Formula & Symmetry & Method & Theoretical E$_g$ [eV] \\
\hline
AuInSe2 & P3m1 & DFT-PBEsol & 0.0 \\